Within DD-RSH-CAM, Na_Ge in zinc blende Ge0.5Si0.5 [F-43m, #216] (remark: not converged with the cell's size; unreliable, as a larger cell changes the relaxation energy greatly) is found to have a reorganization energy for electron capture by the q = 0 defect of 0.18 eV and a ⟨ħω⟩ (e⁻ capture, initial q = 0) of 31 meV.
Within DFT-r2SCAN, near-interface H interstitial in Si3N4/Si(111) (4.1 Å into the Si from interface 2, bonded to 2 Si at charge +1, bonded to 1 Si at charge -1) (remark: one site in one model; shallow levels aren't counted) is found to have a ground-state charge state in the p-type limit (E_F at the Si VBM) of 1 e and a thermodynamically stable charge state for E_F at the Si CBM of 0.00 e.